{"compound": "Sc2GaN3", "space_group": "#71", "system": "+2.4% isotropic strain within the (001) plane", "method": "r2SCAN", "total energy per atom referenced to zero strain [meV atom⁻¹]": 17.77, "average in-plane normal stress (+ tensile, − compressive) [GPa]": 10.83}
{"compound": "Cd8S6SeTe", "space_group": "#160", "system": "-2% strain applied along the [0001] axis", "method": "r2SCAN", "lowest zone-center optical phonon frequency (negative if imaginary) [cm-1]": 16.78}
{"compound": "WCo2GeSi2", "space_group": "#99", "method": "LDA", "average volume per atom [Å3/atom]": 11.8}
{"compound": "PbSb2O6-type calcium metaantimonate", "space_group": "#162", "system": "-4.5% (0001) biaxial strain, out-of-plane dimension fixed", "measured": "unstrained CaSb2O6 (layered structure, P-31m): band gap = 3.6 eV", "method": "mBJ", "calculated VBM–CBM gap [eV]": 5.66}
{"compound": "AuCuAl2Se4", "space_group": "#82", "system": "under +3.38% shear between [100] and [001]", "method": "SevenNet-0 (machine-learned potential)", "lowest zone-center optical phonon frequency (negative if imaginary) [cm-1]": 18.72}
{"compound": "In3GaP3Sb", "space_group": "Cm", "method": "LDA", "calculated VBM–CBM gap [eV]": 0.00}
{"compound": "PbSTe", "space_group": "#186", "system": "same cell size and shape as SnSTe", "method": "rVV10", "calculated VBM–CBM gap [eV]": 0.00}
{"compound": "Al4NP3", "space_group": "#38", "system": "-0.75% isotropic strain within the (001) plane", "method": "WC", "calculated VBM–CBM gap [eV]": 0.00}
{"compound": "SnGe4Si7", "space_group": "#156", "method": "PET-OMat-S (machine-learned potential)", "G_H [GPa]": 47.02, "Young's modulus (Voigt–Reuss–Hill average) [GPa]": 115.4, "C11 [GPa]": 138.2, "C12 [GPa]": 37.20, "C13 [GPa]": 33.33, "C33 [GPa]": 151.3}
{"compound": "Ga2SeS4", "space_group": "#12", "method": "r2SCAN+D3(BJ)", "density [g/cm³]": 3.723, "average nearest-neighbour interatomic distance [Å]": 2.287, "a-axis length [Å]": 11.94, "lattice parameter b [Å]": 3.617, "c [Å]": 8.811, "∠(a, c) of the conventional cell [deg]": 125.7}
{"compound": "CoAuCu", "space_group": "#156", "method": "PBEsol+SOC", "magnetization M [μ_B/atom]": 0.56}
{"compound": "HP-bismuth sesquioxide", "system": "-1.6% isotropic strain within the (10-10) plane", "method": "LDA", "total energy per atom referenced to zero strain [meV atom⁻¹]": 3.198, "average in-plane normal stress (+ tensile, − compressive) [GPa]": -2.198}
{"compound": "HfVCN", "space_group": "#31", "method": "PBEsol", "Debye temperature from elastic constants [K]": 492.9}
{"compound": "BAl6Sb6As", "space_group": "#160", "method": "PBEsol", "average volume per atom [Å3/atom]": 26.6}
{"compound": "MnRuNiAl", "space_group": "F-43m", "system": "+2.25% uniaxial strain along [001]", "method": "HSE06", "calculated VBM–CBM gap [eV]": 0.00}
{"compound": "W4Mo", "space_group": "#69", "method": "mBEEF", "density of states N(E) averaged over approximately E_F ± 0.2 eV [states/eV per atom]": 0.490}
{"compound": "Ti3Ir2Pt", "space_group": "#123", "method": "LDA", "average volume per atom [Å3/atom]": 14.5}
{"compound": "ScTi2N3", "space_group": "#71", "method": "rSCAN", "ΔH_f [eV atom⁻¹]": -2.04}
{"compound": "Mg2TaIn", "space_group": "#123", "method": "HSE06", "average volume per atom [Å3/atom]": 19.4}
{"compound": "NaBO2 (sodium metaborate)", "space_group": "#36", "system": "+3% strain applied along the [010] axis", "method": "LDA", "remark": "doubtful: it relaxed to a cell whose proportions differ from the given one's by over 8%", "calculated VBM–CBM gap [eV]": 4.56}
{"compound": "Nb4WCN4", "space_group": "P-6m2", "method": "HSE06", "calculated VBM–CBM gap [eV]": 0.00}
{"compound": "MgCdHg3S5", "space_group": "#160", "method": "r2SCAN", "lowest zone-center optical phonon frequency (negative if imaginary) [cm-1]": 19.42}
{"compound": "InGa2AlP4", "space_group": "C2/m", "system": "on the lattice of InGa2AlAs4", "method": "r2SCAN", "lowest zone-center optical phonon frequency (negative if imaginary) [cm-1]": -106.7}
{"compound": "ScAuO2", "space_group": "#194", "system": "+0.5% isotropic strain within the (0001) plane", "method": "PET-OMat-S (machine-learned potential)", "directionally averaged lattice thermal conductivity κ_L at 300 K [W m⁻¹ K⁻¹]": 14.36, "phonon thermal conductivity perpendicular to the c-axis at 300 K [W m⁻¹ K⁻¹]": 11.37, "κ_L along the c axis at 300 K [W m⁻¹ K⁻¹]": 20.32, "κ_l,avg (300 K, no isotope scattering) [W m⁻¹ K⁻¹]": 14.36}